{"compound": "tantalum nitride", "space_group": "P-6m2", "system": "vacancy-mediated migration of W, replacing tantalum, paired with a vacancy on the Ta sublattice, rich limits from elemental solids or vacancy formation energy falling to zero, secondary compounds ignored", "method": "r²SCAN", "remark": "this method missed its lab check; diffusion in real samples may be far faster", "activation energy for diffusion including vacancy formation in the tantalum-rich limit [eV]": 7.24, "activation energy for diffusion including vacancy formation in the nitrogen-rich limit [eV]": 4.58}
{"compound": "C2H5(ad) → C2H4(ad) + H(ad) on β-Mo2N(001) (Mo/N-terminated)", "method": "rev-vdW-DF2", "remark": "not checked against measurements", "surface reaction energy ΔE, each adsorbate in its own cell [eV]": -0.39}
{"compound": "Si(100)-(2×1) with H-Si-Si-H surface dimers", "system": "reaction Si-H* + ZrCp(NMe2)3 → Si-Zr(C5H5)(NMe2)2* + HNMe2 (ligand exchange on a hydrogen-ended surface), A = 1.18 nm² per surface cell", "method": "HSE06-D3(BJ)//r²SCAN+rVV10", "remark": "not checked against measurements; a lower path may exist", "barrier height referenced to the adsorbed state [eV]": 0.52, "ΔE‡ measured from the infinitely separated reactants [eV]": -0.30, "barrier for the back reaction of the adsorbed products [eV]": 0.62, "effective energy barrier including the desorption step (largest climb from any state to any later state) [eV]": 0.52}
{"compound": "clean TiN(100) surface", "system": "reaction [C4H7O]* + MoOCl4 → Cl* + [C4H7O]MoOCl3* at a full inhibitor layer of butanal (bound by butanal → C4H7O* + ½ H2; 5.6 per nm²), lateral cell area 1.78 nm², under 10 Pa of gas", "method": "transition-state theory on optB88-vdW//r²SCAN+rVV10", "remark": "not checked against measurements; each molecule is taken to wait as the bound ion; no saddle was found; the adsorbed precursor is ionized, so this holds only at about one per cell; the products lie above the transition state; with estimated vibrations", "log10 of forward reaction events per site per second at 400 °C, disregarding the reverse reaction": 3.7}
{"compound": "gaseous YCl2Br⁻", "system": "doublet, anion of: bromodichloroyttrium", "method": "ωB97X-D3(BJ)", "Y partial atomic charge (Hirshfeld) [e]": 0.18, "Hirshfeld charge q(Cl) per atom [e]": -0.40, "Br partial atomic charge (Hirshfeld) [e]": -0.39, "Hirshfeld atomic spin population of yttrium": 0.93, "Hirshfeld spin population per Cl atom": 0.02, "Hirshfeld atomic spin population of bromine": 0.03}
{"compound": "gas-phase ion-pair formation e⁻ + GaMe(OiPr) → Ga(OiPr)⁺ + CH3⁻ + e⁻", "method": "ωB97M-V//ωB97X-D3(BJ)", "remark": "not checked against measurements", "thermochemical reaction threshold ΔE(0 K) [eV]": 9.64}
{"compound": "cobalt-doped Hf0.5Zr0.5O2, monoclinic P21/c polymorph, 6.25% cation-site substitution, 3.12% of O sites vacant as compensation", "system": "fully relaxed, single Hf15Zr15Co2O62 SQS", "method": "r²SCAN+rVV10", "effective coordination number around O": 3.4, "average bond length l_av of O [Å]": 2.127}
{"compound": "gas-phase reaction OsO → Os + O", "method": "a collision-limit estimate on CCSD(T)//PBE0-D3(BJ)", "remark": "not checked against measurements; spin-orbit coupling is treated only roughly; a ground state's spin is unsure; the program warned about an electronic state", "log10(k∞,max/s⁻¹) at 200 °C": -31.5, "log10(k∞,max/s⁻¹) at 300 °C": -23.3, "log10(k∞,max/s⁻¹) at 400 °C": -17.4}
{"compound": "HfO2/SiO2/Si(110)", "system": "O atom (bonded to 2 Hf at 1.92 to 1.96 Å with an angle of 112°; 1.6 Å into the amorphous HfO2 from the SiO2/HfO2 interface nearest the channel's lower face) in a stack", "method": "r²SCAN ΔSCF on HSE06 geometries", "remark": "atoms' shifts narrowly missed their lab check; one small model of the interface; includes this model's interface dipole", "O 1s core-level shift relative to the mean binding energy inside the amorphous SiO2 on the channel's top face [eV]": -2.16}
{"compound": "iridium monosilicide", "space_group": "Pnma", "system": "vacancy on the Ir sublattice", "method": "r²SCAN + transition-state theory with r²SCAN vibrations", "remark": "this method missed its lab check on diffusion in compounds; the perfect crystal would probably distort at 0 K; a lower path may exist; the crystal distorts easily, so it may depend on the cell; an unusually small prefactor, for which the harmonic approximation is untested", "log₁₀ of the defect's own diffusivity parallel to b (cm²/s, not multiplied by defect concentration) at 300 °C": -28.9}
{"compound": "e + LaOCl → O + LaCl+ + 2e (dissociative ionization, gas phase)", "method": "ωB97M-V//ωB97X-D3(BJ)", "remark": "not checked against measurements", "thermochemical reaction threshold ΔE(0 K) [eV]": 13.23}
{"compound": "hydroxylated (-111) surface of monoclinic ZrO2 with 4.5 bridging OH groups per nm²", "system": "N atom (in C7H11HfN; bonded to 2 C and Hf, and to Zr of the surface) of the adsorbed product of the step O-H* + O-Hf(C5H5)(NMe2)2* → (O)2Hf(C5H5)(NMe2)* + HNMe2 (earlier: HfCp(NMe2)3 binds at O-H and loses NMe2 as HNMe2), at a coverage of 0.75/nm²", "method": "HSE06 ΔSCF on r²SCAN+rVV10 geometries", "remark": "its lab check passed, but had no case like this; the product may have lower forms", "N 1s core-electron binding energy (CEBE) from the adsorbate-free substrate's vacuum level on a scale anchored to one measured line [eV]": 402.92}